ωB97X-D3(BJ) gives gaseous Se(OMe) (name: methoxoselenium) a q_Hirshfeld(Se) of 0.06 e, a charge on the MeO ligand from Hirshfeld population analysis of -0.06 e, an unpaired spin population on selenium from Hirshfeld analysis of 0.81 and a Hirshfeld ρ_spin(OCH₃) of 0.19.

DD-r²SCAN predicts that V_Al in 2H-AlN (spin magnetic moments of 1 and 0 μB in charge states -2 and -3, respectively, metastable in charge state -2) (remark: such values missed their lab check) has an emission FWHM at 0 K for electron capture in charge state -2 of 0.59 eV and an emission FWHM at 0 K for hole capture in charge state -3 of 0.53 eV.

PBE0-D3(BJ)/SMD//B3LYP-D4 gives water attack facilitated by NH3(aq) on the SiN_x model cluster Si(NH2)3-NHSiH3 with rupture of the Si–N bond (associative pathway, 3 additional explicit waters, etchant concentration 1 mol/L) (remark: this method missed its lab check; ωB97M-V's Si-N barriers are far below those from measured etch rates) a Gibbs free energy barrier at 25 °C (largest rise from the reactants or any preceding minimum) of 57.1 kJ/mol and a log10 of the Eyring rate constant per bond (s⁻¹) at 25 °C and 1 M etchant of 2.8.

LAK on r²SCAN geometries predicts that an O atom (bonded to 1 In and 2 Ga; 2.52 Å from the defect) at interstitial H (charge -1; as H on metal; nearest metals Zn at 1.8 Å, In at 2.0 Å, In at 2.4 Å, Ga at 2.7 Å and Ga at 2.7 Å) in a-InGaZnO4 (cooling rate 3 K/ps) (remark: such values missed their lab check; a learned potential made the glass; usually not the lowest form at this charge) has a ¹⁷O NMR quadrupolar coupling parameter C_Q of 3.51 MHz.

transition-state theory on ωB97M-V//PBE0-D3(BJ) predicts that the gas-phase reaction Cr(acac)3 + NH3 → Cr(NH2)(acac)2 + Hacac (acac: acetylacetonato) (remark: not checked against measurements; the saddle lies below the separated products; the barrier from the reactants' complex may be much higher) has a log10 of the pseudo-first-order rate constant in s⁻¹ at 100 Pa of co-reactant and 200 °C of -11.5, a log10 of the pseudo-first-order rate constant in s⁻¹ at 100 Pa of co-reactant and 300 °C of -8.9 and a log10 of the pseudo-first-order rate constant in s⁻¹ at 100 Pa of co-reactant and 400 °C of -7.1.

HSE06-D3(BJ)//r²SCAN+rVV10 predicts that HfI4 adsorbed on a-Si3N4 slab terminated by NH2 (4.3 nm⁻²) and NH (4.3 nm⁻²) (cell footprint 1.16 nm²) (remark: not checked against measurements; includes a surface proton's move; one patch of a glass that a learned potential made; the slab has a lower form) has a non-dissociative adsorption energy (negative if bound) of -2.91 eV.

r²SCAN+rVV10 gives wurtzite AlN with B on 25% of the cation sites, with the dopants filling adjacent basal planes in turn (stress-free, Al36B12N48 cell) a longitudinal acoustic velocity along c (open circuit) of 11.86 km/s.

PBEsol at r²SCAN's lattice gives a vacancy of Si next to interstitial H in 4H-SiC in P63mc (4H polytype, charge -1, C3v symmetry) (remark: the ground state's spin is unsure) a length of the defect's H-C bond of 1.111 Å.

DFT (r2SCAN) gives the Zr_Si–V_O center in α-quartz SiO2 (charge +2, atom: O with 3 Si at 1.77 to 1.84 Å, 1.8 Å from the defect) an O Bader charge q (ground state) of -1.65 e and a defect-induced change in the Bader charge on oxygen of -0.03 e.

PBE0-D3(BJ)//ωB97X-D3(BJ) predicts that the gas-phase dissociative electron attachment e⁻ + SeCl(NEtMe) → SeCl⁻ + NEtMe (remark: not checked against measurements) has a thermochemical reaction threshold ΔE(0 K) of -0.08 eV.

ωB97X-D3(BJ) gives the first-order saddle point on the gas-phase potential energy surface for HfI4 + cyclo[CH2SiH2CH2SiH2] → Hf(CH2SiH2CH2SiH2I)I3 (singlet path; second reactant: a molecular model of a carbosilane ring of two Si; surface modeled: a low-k organosilicate) (remark: another of the model's groups binds in the highest saddle, which may lie too low) a magnitude of the imaginary vibrational frequency of 155 cm-1, a d(Hf–Si) of the additional bond between the reactants of 2.82 Å, an order of the additional hafnium-silicon bond between the two reacting species from Mayer analysis of 0.31, a d(Hf–H) of the additional bond between the reactants of 2.14 Å, an order of the additional hafnium-hydrogen bond between the two reacting species from Mayer analysis of 0.23 and a Hirshfeld partial charge summed over the first reactant's atoms of -0.08 e.

r²SCAN-D4//ωB97X-D3(BJ) gives the reaction ZrF2(NH2)(g) + e⁻ → ZrF2(g) + NH2⁻(g) (remark: not checked against measurements; a ground state's spin is unsure) a thermochemical reaction threshold ΔE(0 K) of 3.93 eV.

rev-vdW-DF2//r²SCAN+rVV10 predicts that the etch step (*Ge)2GeCl2 → the surface without it + GeCl2(g) (GeCl2 leaving; once the site has reacted with 1 HCl) on Ge(111) with one Cl on each top Ge atom (simulation cell with a 1.25 nm² cross-section parallel to the surface) (remark: not checked against measurements; includes the strain of a crowded layer) has a reaction energy with the products still adsorbed of 0.07 eV.

rev-vdW-DF2 predicts that CH3OH(ads) → CH3O(ads) + H(ads) on Al-terminated Al3Ta(110) has an O-H bond length in the transition state (breaking bond) of 1.32 Å, an absolute value of the transition-state imaginary frequency, frozen slab of 1272 cm-1, a net atomic Bader charges summed over the adsorbate in the transition state of -0.77 e and a zero-point energy contribution to the forward activation barrier of -0.20 eV.

r²SCAN on HSE06 geometries predicts that the F_N–V_Ga center in wurtzite GaN (charge 0, spin 1/2, about C1 symmetry, nucleus: N with 3 Ga at 1.92 to 1.93 Å, with the most spin) (remark: in a test radical the isotropic part was over 25% off the all-electron value) has an isotropic hyperfine parameter A_iso of ¹⁴N of 59.3 MHz and a nitrogen-14 anisotropic hyperfine parameter (A∥ − a)/2 of 36.1 MHz.

HSE06 on r²SCAN geometries gives a Ga atom (neighbours O at 1.84, 1.84 and 1.94 Å; nearest metal Ga at 3.14 Å; 1.8 Å from the defect) with the most spin in its sphere at an O vacancy (charge +1; the missing O was bonded to 2 In and 1 Ga; nearest metals Ga at 1.8 Å, In at 2.5 Å, In at 2.5 Å, Zn at 2.9 Å and Ga at 3.0 Å) in non-crystalline In–Ga–Zn oxide with [In]:[Ga]:[Zn] = 2:3:1 (remark: a learned potential made the glass; it may ionize in a larger cell; this form is never the stable one in HSE06) an atomic s spin population ρs in the PAW sphere of 0.137 electrons, a p-orbital spin population in the atom's PAW sphere of 0.100 electrons and a d component of the site-projected spin magnetisation (PAW sphere) of 0.008 electrons.